First-principles data

formula  system  theory  bond length averaged over the stretching bonds [Å]
α-cristobalite SiO2(101) with 4.9 single silanols per nm²  band of the O-H stretch of weakly hydrogen-bonded OH bonded to Si (the lower in wavenumber of 2 such; one mode per cell) at the reacting site before the step O-H* + Ru(EtCp)(dmpd) → O-Ru(EtCp)* + Hdmpd (dmpd = 2,4-dimethylpentadienyl), 1.6 nm² cell  PBEsol  0.984